Zn_In in InScSi2O7 (C2, monoclinic) (1 in 4) was studied in GGA-PBEsol, where its a-axis lattice constant equals 6.516 Å, its unit-cell parameter b equals 8.566 Å, its lattice parameter c equals 4.721 Å, its average nearest-neighbor distance at the 6-coordinate dopant site equals 2.143 Å and its relative change in mean atomic volume equals -0.693 %.
Within HSE06@PBE, rock-salt CaO (Fm-3m) is found to have a computed bandgap energy of 5.61 eV. In the lab, it shows a band gap of 7.0 eV.
Within PBE0@PBE, a zinc blende SiGe(110) slab (9.8 Å film, hydrogen-capped) is found to have a computed E_g (direct) of 2.316 eV.
Within MACE-MPA-0 (machine-learned potential), BiMn2As (P-6m2, hexagonal) is found to have a cell volume per atom of 19.9 Å^3/atom.
Within PET-OMat-S (machine-learned potential), Ga2In3PAs4 (R3m, rhombohedral) is found to have a ΔH_f of -0.25 eV per atom.
In2YNa3S6 (C2/m, monoclinic) was studied in GGA-PBEsol, where its isotropic aggregate V_S equals 2.788 km s⁻¹ and its Debye characteristic temperature from elastic data equals 332.9 K.
Within optB88-vdW, W_Nb^0 in WNbSi4 (C2/m, monoclinic) (36-atom cell) is found to have an average DOS within approximately ±0.4 eV of the Fermi level of 0.259 states/eV per atom.
Va_Cs^0 in Os2CsO6 (I4_1/amd, tetragonal) (36-atom cell, from the pure elements) was studied in PW91 (remark: doubtful: it includes the strain energy of another functional's geometry), where its ΔE_f equals 3.42 eV.
Within MACE-MPA-0 (machine-learned potential), SnTiSrBaO6 (Pmmm, orthorhombic) (remark: doubtful: the cell and its end members may not have kept one structure) is found to have a ΔE_mix vs. P4/mmm Ba2TiSnO6 and P4/mmm Sr2TiSnO6 of 2.776 meV atom⁻¹.
Va_Ga^0 in Pb3Ga (P6_3/mmc, hexagonal) (24-atom cell) was studied in LAK, where its average DOS within approximately ±0.4 eV of the Fermi level equals 0.523 states/eV per atom.
dhcp La was studied in GGA-PBE, where its a-axis lattice constant equals 3.771 Å, its lattice parameter c equals 12.15 Å, its crystallographic density D_x equals 6.169 g/cm3, its mean distance to the closest neighbouring atom equals 3.736 Å and its minimum nearest-neighbour distance equals 3.736 Å. Measurements on it find a = 3.774, c = 12.171 Å (α, hexagonal) and a density of 6.174 g/cm³ (α hcp, 293 K, X-ray).
Within HSE03, Sn2VTaS6TeSe (P3m1, trigonal) is found to have a maximum spin magnetic moment on a single atom of 1.628 μ_B.
Within r²SCAN+D3(BJ), a 2D form of ReWS4 (C2/m, monoclinic) (1 layer) is found to have an average DOS within approximately ±0.2 eV of the Fermi level of 0.519 states/eV per atom.
Within GGA-PBEsol, Va_Ru^0 in orthorhombic RuB2 (24-atom cell) is found to have an average DOS within approximately ±0.4 eV of the Fermi level of 0.265 states/eV per atom.
Within AM05, Bi3SbI12 (R3, rhombohedral) is found to have a computed bandgap energy of 2.20 eV.
Se_N (next to 2 Hf and 4 Ti) in TiHfN2 (P4/mmm, tetragonal) (1 in 16) was studied in GGA-PBEsol, where its substitutional energy equals 4.00 eV.
Within GGA-PBEsol, rutile MnF2 (P4_2/mnm, tetragonal) is found to have a maximum spin magnetic moment on a single atom of 4.517 μ_B. When MnF2 (P42/mnm) is measured, the ordered moment is 5 μB (rutile, for Mn).
a Bi2O2S(101) slab (I4/mmm, tetragonal) (3.7 Å film) was studied in HSE06@PBE, where its computed bandgap energy equals 2.56 eV.
Within r²SCAN, Va_Sc^0 (site 2 of 3) in AlSc7N8 (Cmmm, orthorhombic) (32-atom cell) (remark: doubtful: the moment doesn't fit the electron count, so bands are partly filled on this k-mesh) is found to have a total spin moment per cell of 1.187 μ_B and a maximum spin magnetic moment on a single atom of 0.135 μ_B.
Within PET-OMat-S (machine-learned potential), monoclinic NbAlO4 is found to have a cell volume per atom of 12.2 Å^3/atom.
Within r²SCAN, ScBi2AlO6 (R3) is found to have a ΔH_f of -2.40 eV per atom.
Within GGA-PBE, NbTaTiHfB8 (Pmmm, orthorhombic) is found to have an average DOS within approximately ±0.4 eV of the Fermi level of 0.251 states/eV per atom.
Within EAM (force field), Fe2Ni3Al5 (C2/m) is found to have a cell volume per atom of 13.4 Å^3/atom.
Ga3FeO6 (R3) was studied in r²SCAN+rVV10 (remark: doubtful: it includes the strain energy of another functional's geometry), where its ΔE_mix vs. R-3c Fe2O3 and R-3c Ga2O3 equals -73.90 meV atom⁻¹.